formula, symmetry, system, method, remark, result
tetragonal V2CrFe9, "P4/mmm, #123", -, DFT-PBEsol, doubtful: it relaxed to a cell whose proportions differ from the given one's by over 8%, calculated electronic band gap 0.00 eV
orthorhombic Fe6Co5Ni, "Immm, #71", -, MACE-MPA-0 (machine-learned potential), -, bulk modulus B 201 GPa
GaGeSb, P-3m1, -, PET-MAD-S 1.6 (machine-learned potential), -, ΔE_f -0.07 eV per atom
trigonal Zr3Pt2NiGe3, "P3m1, #156", (11-20)-plane biaxial strain: +1%, DFT-PBEsol, -, mean atomic volume 18.5 Å3/atom